Calculated properties

When C14H14Cl2N2O4Pt in #15 (at 6 GPa) is calculated with HSE06+D3 (remark: doubtful), the mh* (harmonic average over directions) is 2.679 m0. When Li2MgS4Sn in #7 is calculated with r2SCAN meta-GGA, the mh* (harmonic average over directions) is 0.842 m0. We ran r2SCAN meta-GGA on O7Sr2Ta2 in #36 (uniaxial strain ε = -0.75% along [010]) (remark: doubtful) and found that its mh* (harmonic average over directions) is 1.967 m0. We ran HSE06 hybrid DFT on Cs2S3Si in #12 (uniaxial strain ε = +3% along [100]) (remark: doubtful) and found that its mh* (harmonic average over directions) is 2.438 m0. We ran r2SCAN+D3(BJ)-ATM on C10H5ClO3 in #2 (at 6 GPa) (remark: doubtful) and found that its mh* (harmonic average over directions) is 6.651 m0. We ran GGA-PBEsol on HO5PZn2 in #2 and found that its mh* (harmonic average over directions) is 2.823 m0. We ran r2SCAN meta-GGA on Al4Ga2LuP7 in #44 and found that its mh* (harmonic average over directions) is 0.527 m0. When BaCrO4 in #88 is calculated with TM, the mh* (harmonic average over directions) is 2.459 m0. We ran r2SCAN+D3(BJ) on C20H14N4 in #2 (at 6 GPa) and found that its mh* (harmonic average over directions) is 1.282 m0. When F5Li in #141 is calculated with optB88-vdW (remark: doubtful), the mh* (harmonic average over directions) is 0.836 m0. We ran TASK on NaNbO6Sc2 in #146 (remark: doubtful) and found that its mh* (harmonic average over directions) is 4.983 m0. We ran r2SCAN meta-GGA on Cs2LiYI6 in Fm-3m (+1% uniaxial strain along [110]) (remark: doubtful) and found that its mh* (harmonic average over directions) is 0.935 m0. When AlN is calculated with HLE17, the mh* (harmonic average over directions) is 0.750 m0. We ran DFT-LDA on PbHgS2 in P21/m and found that its mh* (harmonic average over directions) is 0.846 m0. When B1 OZn is calculated with HSEsol (remark: doubtful), the mh* (harmonic average over directions) is 0.744 m0. As measured, OZn (P63mc) has a hole mass of 0.59 m_e (overall value). When CsTe4TlY2 in #187 (ε_biax = +2.4% in the (0001) plane) is calculated with r2SCAN meta-GGA, the mh* (harmonic average over directions) is 0.636 m0, the strain energy is 7.339 meV atom⁻¹ and the direction-averaged in-plane stress σip (positive for tension) is 1.301 GPa.